{"compound": "Na₃As (trisodium arsenide)", "space_group": "P6₃/m", "experimental value": "Na3As (P63/mmc): formation enthalpy = -205 kJ/mol (single crystal, 298.15 K)", "method": "r²SCAN+rVV10", "ΔEf [eV per atom]": -0.47}
{"compound": "AcSi₂", "space_group": "P6/mmm", "method": "r²SCAN+rVV10", "ρ [g/cm3]": 6.68, "E_hull (compound itself excluded from the hull) [meV per atom]": 35, "energy of cohesion [eV per atom]": 5.09, "electronic density of states at the Fermi level N(EF) [per eV per atom]": 0.66}
{"compound": "(110)-oriented Heusler Pd₂SnTi surface", "method": "r2SCAN", "workfunction [eV]": 4.43}
{"compound": "CaLi₂RuSi", "space_group": "P4/nmm", "method": "r2SCAN", "mean atomic volume [Å3/atom]": 21.2}
{"compound": "La4O4TeSe", "space_group": "P4/mmm", "method": "r2SCAN", "shear modulus G [GPa]": 25, "modulus of elasticity in tension [GPa]": 68}
{"compound": "(010)-oriented Ni₂YZr surface", "space_group": "Pmn2₁", "system": "ISPIN = 1", "method": "r2SCAN", "surface energy per unit area [J m⁻²]": 1.33}
{"compound": "H₂NSc₂", "space_group": "R3̄m", "method": "vdW-DF-cx", "calculated band gap [eV]": 0.00}
{"compound": "GaIr₈Si₃Zn₄", "space_group": "I4/mmm", "method": "r2SCAN", "bulk modulus K [GPa]": 265}
{"compound": "NSb₃Th", "space_group": "P2₁/m", "method": "r²SCAN+rVV10", "calculated band gap [eV]": 0.00}
{"compound": "(112)-oriented MnNi₃ surface", "space_group": "I4/mmm", "system": "slab: large", "method": "RPBE", "RPBE-calculated carbon adsorption energy ΔE_C* [eV]": 2.34, "RPBE-calculated oxygen adsorption energy ΔE_O* [eV]": -0.13, "RPBE adsorption energy of C relative to that of O [eV]": 2.47}
{"compound": "Zr2Ti3N6", "space_group": "C2/m", "method": "PBEsol", "ΔEf [eV per atom]": -1.72}
{"compound": "B₁₄Li₂NaTi₆", "space_group": "R3̄m", "method": "r2SCAN", "ΔEf [eV per atom]": -0.90}
{"compound": "AgLa₄Ni", "space_group": "F4̄3m", "method": "r2SCAN", "mean atomic volume [Å3/atom]": 28.8}
{"compound": "scheelite-type barium molybdate(VI)", "space_group": "I4₁/a", "system": "neutral O monovacancy, O-rich chemical potentials", "method": "r2SCAN", "formation energy [eV]": 5.26}
{"compound": "Hg₆Mg₇ReTe₁₄", "space_group": "R3", "method": "r²SCAN+rVV10", "ΔEf [eV per atom]": -0.45}
{"compound": "(100)-oriented GaI₃In surface", "space_group": "P2₁/c", "method": "r²SCAN+rVV10", "surface energy per unit area [J m⁻²]": 0.18}